YGeTe3 (space group No. 148)
functional: r²SCAN+rVV10, harmonic
frequency of the lowest-lying optic mode at the Brillouin-zone centre (r²SCAN, imaginary taken as negative): 41 1/cm
ω_max(Γ) (r2SCAN, no LO-TO splitting): 292 1/cm
ω_min at cell-doubling q-points (r2SCAN, negative if imaginary): 21 1/cm
wavenumber of the largest imaginary mode at the r²SCAN level (written as negative, 0 if absent): 0 1/cm
max. phonon freq. (r2SCAN): 292 1/cm
average phonon frequency (r2SCAN): 122 1/cm

Ti2Mo2C3 (space group No. 12)
functional: r²SCAN with the coupling to phonons
electronic heat capacity coefficient calculated with r2SCAN, after any correction for spin-orbit interaction: 7.61 mJ/(mol K²)

ZnGaPS (space group R3m)
functional: r²SCAN+rVV10
E_form: -0.72 eV/atom

monoclinic Cu2GeS3 (space group Cc), (13-1) surface
functional: r²SCAN
remark: may be polar
γ_surf: 0.46 J/m²

Y4Co3Cu (space group No. 25)
functional: GGA-PBEsol
V/N: 19.7 Å^3/atom

Cu2HgSiTe3S (space group No. 8), temperature: 300
functional: HSE
maximum directional lattice thermal conductivity κ_lat at T = 300 K (BTE with HSE06 force constants): 1.10 W/(m·K)
direction-averaged LTC in the isotopically pure limit at 300 K (phonon BTE at the HSE06 level): 0.96 W/(m·K)
τ_4ph⁻¹/τ_tot⁻¹ for heat-carrying phonons at T = 300 K (HSE06, Boltzmann equation): 26.4 %
MFP below which phonons contribute 50% of κ_lat at 300 K (HSE06, BTE): 16.6 nm
κL along a at 300 K (HSE06, BTE): 0.89 W/(m·K)
lattice thermal conductivity along the b axis at 300 K from the Boltzmann transport equation with HSE06: 1.10 W/(m·K)

Tc2Ge (space group No. 62)
functional: GGA-PBEsol
theoretical density: 10.62 g/cc
energy relative to competing phases: 159 meV per atom
DOS at EF: 1.04 per eV per atom

K5Sb2P2(201) slab (space group No. 12)
functional: r²SCAN
remark: perhaps lowered by a distortion
γ_surf: 0.28 J/m²

NaBH4 (space group Pnma)
functional: r²SCAN
net magnetic moment μ: 0.00 μB per atom

LaSc(BO3)2 (space group No. 148)
functional: an independent-particle absorption spectrum (r²SCAN, shifted to HSE06's gap)
theoretical optical absorption edge minus bandgap: 0.01 eV
Δn(589 nm): 0.059
n(589 nm): 1.82

ordered Mg0.2Cd0.8O (space group No. 187)
functional: Boltzmann equation in the hybrid HSE06
remark: metallic, and in good metals electrons carry most of the heat; the lattice part leaves out scattering by electrons, so may be too high
relative weight of the Wigner coherence term in κ_lat at 300 K (BTE with the HSE06 hybrid functional): 12.07 %
ratio of maximum to minimum directional lattice thermal conductivity at 300 K from the Boltzmann transport equation with HSE06: 1.62
lattice thermal conductivity along the least conductive direction at 300 K (BTE, HSE06): 4.30 W/(m·K)
mean frequency-normalised phonon linewidth at 300 K from HSE06 Boltzmann transport: 7.94 %
average lattice thermal conductivity at 300 K (HSE06): 5.19 W/(m·K)

BeCdSn2P4 (space group No. 82)
functional: strained cells' stresses (r²SCAN+rVV10)
input longitudinal modulus for the AMSET calculation: 129 GPa

ordered HgSe0.5S0.5(112) slab (space group No. 115)
functional: r²SCAN+rVV10
γ_surf: 0.32 J/m²

Ba3Al2Sb4 (space group No. 62)
functional: HSEsol
theoretical E_gap: 1.01 eV

Mg4ZrPd15 (space group No. 123)
functional: r²SCAN
V/N: 15.4 Å^3/atom

Mg2CdZnSe4 (space group I-42m), temperature: 300, mass of: Mg, mass: 65.4
functional: Boltzmann equation in r²SCAN, with Mg's mass set to 65.4
coherence fraction κC/(κP + κC) at 300 K from r2SCAN BTE calculations with one element's mass modified: 2.00 %
four-phonon contribution to the total scattering rate of heat-carrying phonons at 300 K with one element's mass modified (BTE, r2SCAN): 15.0 %
phonon mean free path at 50% cumulative lattice thermal conductivity at 300 K (BTE, r2SCAN, one element's mass changed): 103.3 nm
κL along a at 300 K (BTE, r2SCAN, one element's mass modified): 7.87 W/(m·K)
b-axis lattice thermal conductivity at 300 K (BTE, r2SCAN) with the atomic mass of one element changed: 7.87 W/(m·K)
κL along c at 300 K (r2SCAN BTE, mass of one atomic species changed): 7.16 W/(m·K)